{"compound": "Ti2Ni-type PdMg2", "method": "r²SCAN", "elastic constant (C11) [GPa]": 117, "elastic constant (C12) [GPa]": 53.5, "elastic constant (C44) [GPa]": 31.6}
{"compound": "C16H20Gd2O20S2", "space_group": "P-1", "method": "r²SCAN+rVV10", "elastic constant (C24) [GPa]": 2.3, "elastic constant (C25) [GPa]": -3.1, "elastic constant (C26) [GPa]": 2.5, "elastic constant (C34) [GPa]": -4.6, "elastic constant (C35) [GPa]": -5.9, "elastic constant (C36) [GPa]": 2.8}
{"compound": "RhSe4", "space_group": "P21/c", "method": "r²SCAN+rVV10", "elastic constant (C44) [GPa]": 32.4, "elastic constant (C55) [GPa]": 7.4, "elastic constant (C66) [GPa]": 6.7, "elastic constant (C15) [GPa]": 2.3, "elastic constant (C25) [GPa]": 0.8, "elastic constant (C35) [GPa]": 0.7}
{"compound": "C12H8Cl2N2Pb", "space_group": "C2/c", "method": "r²SCAN+rVV10", "elastic constant (C11) [GPa]": 16.2, "elastic constant (C12) [GPa]": 6.4, "elastic constant (C13) [GPa]": 12.3, "elastic constant (C22) [GPa]": 27.1, "elastic constant (C23) [GPa]": 12.1, "elastic constant (C33) [GPa]": 22.4}
{"compound": "Nb3Ta5", "space_group": "P4/mmm", "method": "r²SCAN", "elastic constant (C11) [GPa]": 267, "elastic constant (C12) [GPa]": 156, "elastic constant (C13) [GPa]": 155, "elastic constant (C33) [GPa]": 267, "elastic constant (C44) [GPa]": 50.0, "elastic constant (C66) [GPa]": 50.7}
{"compound": "Sn6Pd6Ca5", "space_group": "Im-3m", "method": "r²SCAN", "elastic constant (C11) [GPa]": 131, "elastic constant (C12) [GPa]": 36.2, "elastic constant (C44) [GPa]": 28.2}
{"compound": "C7H6AgF3N2O2", "space_group": "P-1", "method": "r²SCAN+rVV10", "elastic constant (C44) [GPa]": 7.2, "elastic constant (C55) [GPa]": 7.8, "elastic constant (C66) [GPa]": 14.2, "elastic constant (C14) [GPa]": -0.4, "elastic constant (C15) [GPa]": 1.3, "elastic constant (C16) [GPa]": -5.7}
{"compound": "Bi2Ag4Sr", "space_group": "R-3m", "method": "r²SCAN", "remark": "elastically unstable", "elastic constant (C11) [GPa]": 97.6, "elastic constant (C12) [GPa]": 45.9, "elastic constant (C13) [GPa]": 27.3, "elastic constant (C33) [GPa]": 69.3, "elastic constant (C44) [GPa]": -4.9, "elastic constant (C14) [GPa]": 8.1}
{"compound": "Sc6CO3N2", "space_group": "C2/m", "method": "r²SCAN", "elastic constant (C46) [GPa]": -1.3}
{"compound": "Ni4SmSi", "space_group": "Cmmm", "method": "r²SCAN", "elastic constant (C44) [GPa]": 59.1, "elastic constant (C55) [GPa]": 90.4, "elastic constant (C66) [GPa]": 57.8}
{"compound": "VKOF3", "space_group": "C2/m", "method": "r²SCAN+U", "elastic constant (C46) [GPa]": 0.8}
{"compound": "Ni2Fe4GeSi", "space_group": "P-4m2", "method": "r²SCAN", "elastic constant (C11) [GPa]": 344, "elastic constant (C12) [GPa]": 81.8, "elastic constant (C13) [GPa]": 170, "elastic constant (C33) [GPa]": 254, "elastic constant (C44) [GPa]": 132, "elastic constant (C66) [GPa]": 45.5}
{"compound": "cubic Laves phase Ir2Ca", "method": "r²SCAN", "elastic constant (C11) [GPa]": 257, "elastic constant (C12) [GPa]": 142, "elastic constant (C44) [GPa]": 86.1}
{"compound": "BaLaInS4", "space_group": "P21/m", "method": "r²SCAN+rVV10", "remark": "elastically unstable", "elastic constant (C44) [GPa]": 13.4, "elastic constant (C55) [GPa]": 28.3, "elastic constant (C66) [GPa]": -18.5, "elastic constant (C15) [GPa]": -12.3, "elastic constant (C25) [GPa]": -1.1, "elastic constant (C35) [GPa]": 2.2}
{"compound": "PdNb6Ta", "space_group": "I4/mmm", "method": "r²SCAN", "elastic constant (C11) [GPa]": 264, "elastic constant (C12) [GPa]": 150, "elastic constant (C13) [GPa]": 144, "elastic constant (C33) [GPa]": 271, "elastic constant (C44) [GPa]": 50.6, "elastic constant (C66) [GPa]": 69.6}
{"compound": "Pt2Ca6N", "space_group": "P21/c", "method": "r²SCAN", "elastic constant (C11) [GPa]": 65.2, "elastic constant (C12) [GPa]": 31.8, "elastic constant (C13) [GPa]": 25.9, "elastic constant (C22) [GPa]": 68.6, "elastic constant (C23) [GPa]": 37.9, "elastic constant (C33) [GPa]": 59.7}
{"compound": "CuSiAsS", "space_group": "R3m", "method": "r²SCAN", "elastic constant (C11) [GPa]": 154, "elastic constant (C12) [GPa]": 57.9, "elastic constant (C13) [GPa]": 41.4, "elastic constant (C33) [GPa]": 170, "elastic constant (C44) [GPa]": 39.1, "elastic constant (C14) [GPa]": -12.3}
{"compound": "V9Zn3O16", "space_group": "C2", "method": "r²SCAN+U", "elastic constant (C44) [GPa]": 79.2, "elastic constant (C55) [GPa]": 78.0, "elastic constant (C66) [GPa]": 76.6, "elastic constant (C15) [GPa]": -2.0, "elastic constant (C25) [GPa]": -1.7, "elastic constant (C35) [GPa]": 4.4}
{"compound": "Ga2MoNb2", "space_group": "P4/mbm", "method": "r²SCAN", "elastic constant (C11) [GPa]": 268, "elastic constant (C12) [GPa]": 193, "elastic constant (C13) [GPa]": 129, "elastic constant (C33) [GPa]": 291, "elastic constant (C44) [GPa]": 145, "elastic constant (C66) [GPa]": 110}
{"compound": "BaMg2Ga6", "space_group": "Immm", "method": "r²SCAN", "elastic constant (C44) [GPa]": 30.9, "elastic constant (C55) [GPa]": 27.6, "elastic constant (C66) [GPa]": 34.3}
{"compound": "Fe2TiHf", "space_group": "Fm-3m", "method": "r²SCAN", "elastic constant (C11) [GPa]": 390, "elastic constant (C12) [GPa]": 93.0, "elastic constant (C44) [GPa]": 82.1}
{"compound": "SnCd2SiP4", "space_group": "I-4", "method": "r²SCAN", "elastic constant (C11) [GPa]": 108, "elastic constant (C12) [GPa]": 54.0, "elastic constant (C13) [GPa]": 58.6, "elastic constant (C33) [GPa]": 98.2, "elastic constant (C44) [GPa]": 49.0, "elastic constant (C66) [GPa]": 46.3}
{"compound": "Sn2Au5Sr2", "space_group": "C2/m", "method": "r²SCAN", "elastic constant (C11) [GPa]": 78.8, "elastic constant (C12) [GPa]": 36.6, "elastic constant (C13) [GPa]": 52.7, "elastic constant (C22) [GPa]": 88.5, "elastic constant (C23) [GPa]": 53.9, "elastic constant (C33) [GPa]": 95.7}
{"compound": "Ga6Fe6Gd", "space_group": "Immm", "method": "r²SCAN", "elastic constant (C11) [GPa]": 241, "elastic constant (C12) [GPa]": 58.9, "elastic constant (C13) [GPa]": 84.0, "elastic constant (C22) [GPa]": 259, "elastic constant (C23) [GPa]": 45.9, "elastic constant (C33) [GPa]": 245}